Q: What does r²SCAN+rVV10 give for Ba₄PdN₂Br in #166?
A: The net moment is 0.00 μB per atom.

Q: What does DFT (r2SCAN) give for HoNi₄Al in #65 (remark: 4f moments left out)?
A: The net moment is 0.00 μB per atom.

Q: What does DFT (r2SCAN) give for ScHTe in #194?
A: The net moment is 0.00 μB per atom.

Q: What does DFT (r2SCAN) give for Zr₂Ta₃Si in #194?
A: The net moment is 0.00 μB per atom.